Calculated properties

formula  symmetry  case  functional  remark  result
Si2 Ta1  P6222, no. 180  P_i migration, phosphorus substitutes for and ejects a lattice silicon atom during migration, along [001], where diffusion is fastest, exposed to P2 gas at 1 bar, hypothetical dilute solid solution with no compound formed  r²SCAN + harmonic transition-state theory  not checked against measurements; one saddle of the network is mostly a move of host atoms, with an assumed prefactor  log10 permeability in atoms/(m·s) at 100 °C -36.6; log10 permeability in atoms/(m·s) at 400 °C -12.7; log10 permeability in atoms/(m·s) at 800 °C -1.5
ZrB2  P6/mmm  F migration by the interstitial mechanism, in the fastest direction, within the (001) plane, under 1 bar of F2, as if the solution stayed dilute and no compound formed  PBEsol + harmonic transition-state theory on rescaled r²SCAN geometries and vibrations  not checked against measurements  log10 permeability in atoms/(m·s) at 100 °C -38.8; log10 permeability in atoms/(m·s) at 400 °C -13.7; log10 permeability in atoms/(m·s) at 800 °C -1.9
Si1 Ti1  Pnma, no. 62  P_i migration, parallel to [010], where diffusion is fastest, PH3 and H2 partial pressures of 1 bar each, dilute-solution approximation, ignoring compound formation  RPBE + harmonic transition-state theory on rescaled r²SCAN geometries and vibrations  not checked against measurements  log10 permeability in atoms/(m·s) at 100 °C -35.3; log10 permeability in atoms/(m·s) at 400 °C -9.5; log10 permeability in atoms/(m·s) at 800 °C 2.5
Fe  Im-3m  B migration by the interstitial mechanism, ferromagnetic, under 1 bar each of B2H6 and H2, as if the solution stayed dilute and no compound formed  r²SCAN + harmonic transition-state theory on rescaled RPBE geometries and vibrations  the same calculation in RPBE missed its lab check on diffusivities; this functional tends to overestimate metals' moments  log10 permeability in atoms/(m·s) at 100 °C 9.4
Nb4N3  I4/mmm  B migration by the interstitial mechanism, on the way B takes a site of N and pushes that atom out, in the fastest direction, within the (001) plane, under 1 bar each of B2H6 and H2, as if the solution stayed dilute and no compound formed  PBEsol + harmonic transition-state theory on rescaled r²SCAN geometries and vibrations  not checked against measurements; a lower path may have been missed; beyond the dilute limit, so only a formal value  log10 permeability in atoms/(m·s) at 100 °C -21.0; log10 permeability in atoms/(m·s) at 400 °C 0.8; log10 permeability in atoms/(m·s) at 800 °C 11.0
Hf  P63/mmc, no. 194  C_i migration, approximately isotropic, value for the fastest direction, CH4 and H2 at 1 bar each, hypothetical dilute solid solution with no compound phases  PBEsol + harmonic transition-state theory on rescaled r²SCAN geometries and vibrations  the same calculation in r2SCAN missed its lab check on diffusivities; beyond the dilute limit, so only a formal value  log10 permeability in atoms/(m·s) at 100 °C 4.1; log10 permeability in atoms/(m·s) at 400 °C 14.8; log10 permeability in atoms/(m·s) at 800 °C 20.1
V2AlC  P63/mmc  O migration by the interstitial mechanism, in the fastest direction, within the (001) plane, under 1 bar of O2, as if the solution stayed dilute and no compound formed  RPBE + harmonic transition-state theory on rescaled r²SCAN geometries and vibrations  not checked against measurements; one saddle of the network is mostly a move of host atoms, with an assumed prefactor; beyond the dilute limit, so only a formal value  log10 permeability in atoms/(m·s) at 100 °C 27.8; log10 permeability in atoms/(m·s) at 400 °C 23.3; log10 permeability in atoms/(m·s) at 800 °C 21.2
W  Pm-3n, no. 223  S_i migration, at 1 bar S2, assuming a dilute solution and no compound formation  r²SCAN + harmonic transition-state theory  not checked against measurements  log10 permeability in atoms/(m·s) at 100 °C -40.8; log10 permeability in atoms/(m·s) at 400 °C -14.9; log10 permeability in atoms/(m·s) at 800 °C -2.8
Mo3 Si1  Pm-3n, no. 223  Cl_i migration, at 1 bar Cl2, assuming a dilute solution and no compound formation  r²SCAN+rVV10 + harmonic transition-state theory on rescaled r²SCAN geometries and vibrations  not checked against measurements; one hop wasn't confirmed by a DFT saddle, so a barrier may be higher  log10 permeability in atoms/(m·s) at 100 °C -88.5; log10 permeability in atoms/(m·s) at 400 °C -41.3; log10 permeability in atoms/(m·s) at 800 °C -19.4
Ru2Al3  I4/mmm  P migration by the interstitial mechanism, in the fastest direction, within the (001) plane, under 1 bar each of PH3 and H2, as if the solution stayed dilute and no compound formed  PBEsol + harmonic transition-state theory on rescaled r²SCAN geometries and vibrations  not checked against measurements  log10 permeability in atoms/(m·s) at 100 °C -23.5; log10 permeability in atoms/(m·s) at 400 °C -3.0; log10 permeability in atoms/(m·s) at 800 °C 6.6
RuTi  Pm-3m  C migration by the interstitial mechanism, under 1 bar each of CH4 and H2, as if the solution stayed dilute and no compound formed  RPBE + harmonic transition-state theory on rescaled r²SCAN geometries and vibrations  not checked against measurements  log10 permeability in atoms/(m·s) at 100 °C -26.9; log10 permeability in atoms/(m·s) at 400 °C -2.5; log10 permeability in atoms/(m·s) at 800 °C 9.0
Al1 Ni3  Pm-3m, no. 221  He_i migration, helium pressure of 1 bar, dilute limit assumed, ignoring compound formation  r²SCAN+rVV10 + harmonic transition-state theory on rescaled r²SCAN geometries and vibrations  not checked against measurements; run without spin, though r2SCAN would give the crystal moments  log10 permeability in atoms/(m·s) at 100 °C -51.4; log10 permeability in atoms/(m·s) at 400 °C -20.8; log10 permeability in atoms/(m·s) at 800 °C -6.6
Ru  P63/mmc, no. 194  Ar_i migration, fastest in-plane direction within (001), 1 bar Ar, dilute limit, no compound formation  PBEsol + harmonic transition-state theory on rescaled r²SCAN geometries and vibrations  not checked against measurements; the small cell strains the interstitial, raising its energy; the small cell strains the saddle, raising its energy  log10 permeability in atoms/(m·s) at 100 °C -183.5; log10 permeability in atoms/(m·s) at 400 °C -94.9; log10 permeability in atoms/(m·s) at 800 °C -53.8
Al1 Ru1  Pm-3m, no. 221  I_i migration, I_Al at rest (Al ejected), p(I2) = 1 bar, infinite dilution, compound formation suppressed  r²SCAN + harmonic transition-state theory  not checked against measurements; the lowest interstitial has a host atom off its site, which may take a high barrier to reach; the small cell strains the interstitial, raising its energy; the small cell strains the saddle, raising its energy; reaching this path from the most stable site may cost more  log10 permeability in atoms/(m·s) at 100 °C -117.6; log10 permeability in atoms/(m·s) at 400 °C -57.3; log10 permeability in atoms/(m·s) at 800 °C -29.3
Co  P63/mmc, no. 194  F_i migration, FM, p(F2) = 1 bar, dilute-solution approximation, compound formation neglected  PBEsol + harmonic transition-state theory on rescaled RPBE geometries and vibrations  not checked against measurements  log10 permeability in atoms/(m·s) at 100 °C -14.6; log10 permeability in atoms/(m·s) at 400 °C 0.0; log10 permeability in atoms/(m·s) at 800 °C 6.9
Si2 W1  I4/mmm, no. 139  N_i migration, in the (001) plane, along the fastest direction, NH3 and H2 at 1 bar each, hypothetical dilute solid solution with no compound phases  PBEsol + harmonic transition-state theory on rescaled r²SCAN geometries and vibrations  not checked against measurements  log10 permeability in atoms/(m·s) at 100 °C -38.2; log10 permeability in atoms/(m·s) at 400 °C -10.9; log10 permeability in atoms/(m·s) at 800 °C 2.0
Hf1 N1  Fm-3m, no. 225  P_i migration, resting configuration: P substitutes for N and expels it, in 1 bar PH3 + 1 bar H2, ideal dilute solution without compound formation  r²SCAN + harmonic transition-state theory  not checked against measurements; the small cell strains the interstitial, raising its energy; the small cell strains the saddle, raising its energy  log10 permeability in atoms/(m·s) at 100 °C -103.1; log10 permeability in atoms/(m·s) at 400 °C -46.7; log10 permeability in atoms/(m·s) at 800 °C -20.5
Ta4N5  I4/m  O migration by the interstitial mechanism, in the fastest direction, along [001], under 1 bar of O2, as if the solution stayed dilute and no compound formed  PBEsol + harmonic transition-state theory on rescaled r²SCAN geometries and vibrations  not checked against measurements  log10 permeability in atoms/(m·s) at 100 °C -22.0; log10 permeability in atoms/(m·s) at 400 °C -4.4; log10 permeability in atoms/(m·s) at 800 °C 3.9
C1 Zr1  Fm-3m, no. 225  F_i migration, F_C at rest (C ejected), p(F2) = 1 bar, infinite dilution, compound formation suppressed  r²SCAN + harmonic transition-state theory  not checked against measurements; reaching this path from the most stable site may cost more; beyond the dilute limit, so only a formal value  log10 permeability in atoms/(m·s) at 100 °C -13.6; log10 permeability in atoms/(m·s) at 400 °C 0.6; log10 permeability in atoms/(m·s) at 800 °C 7.2
Co1 Si1  P213, no. 198  P_i migration, resting configuration: P substitutes for Si and expels it, in 1 bar PH3 + 1 bar H2, ideal dilute solution without compound formation  PBEsol + harmonic transition-state theory on rescaled r²SCAN geometries and vibrations  not checked against measurements; one hop wasn't confirmed by a DFT saddle, so a barrier may be higher; reaching this path from the most stable site may cost more  log10 permeability in atoms/(m·s) at 100 °C -60.5; log10 permeability in atoms/(m·s) at 400 °C -23.3; log10 permeability in atoms/(m·s) at 800 °C -6.0
C1 N1 Ti2  I41/amd, no. 141  Cl_i migration, Cl on the C site with that atom kicked out in the ground state, along the fastest diffusion direction, [001], HCl and H2 at 1 bar each, assuming a dilute solution and no compound formation  r²SCAN + harmonic transition-state theory  not checked against measurements; the lowest interstitial has a host atom off its site, which may take a high barrier to reach; in the undisturbed crystal it would dissolve less, bind to vacancies much more strongly and perhaps move faster; the small cell strains the interstitial, raising its energy; the small cell strains the saddle, raising its energy; a lower path may have been missed; reaching this path from the most stable site may cost more  log10 permeability in atoms/(m·s) at 100 °C -144.1; log10 permeability in atoms/(m·s) at 400 °C -72.4; log10 permeability in atoms/(m·s) at 800 °C -39.1
Ag  Fm-3m  N migration by the interstitial mechanism, under 1 bar of N2, as if the solution stayed dilute and no compound formed  PBEsol + harmonic transition-state theory on rescaled r²SCAN geometries and vibrations  the same calculation in r2SCAN missed its lab check on diffusivities  log10 permeability in atoms/(m·s) at 100 °C -29.4; log10 permeability in atoms/(m·s) at 400 °C -8.1; log10 permeability in atoms/(m·s) at 800 °C 1.8
Nb1 Si2  P6222, no. 180  C_i migration, in the (001) plane, along the fastest direction, CH4 and H2 at 1 bar each, hypothetical dilute solid solution with no compound phases  RPBE + harmonic transition-state theory on rescaled r²SCAN geometries and vibrations  not checked against measurements  log10 permeability in atoms/(m·s) at 100 °C -35.9; log10 permeability in atoms/(m·s) at 400 °C -7.6; log10 permeability in atoms/(m·s) at 800 °C 5.7
Pd  Fm-3m, no. 225  F_i migration, exposed to HF and H2 at 1 bar each, extrapolated from infinite dilution, ignoring compound formation  r²SCAN+rVV10 + harmonic transition-state theory on rescaled r²SCAN geometries and vibrations  not checked against measurements; run without spin, though r2SCAN would give the crystal moments  log10 permeability in atoms/(m·s) at 100 °C -35.7; log10 permeability in atoms/(m·s) at 400 °C -11.6; log10 permeability in atoms/(m·s) at 800 °C -0.3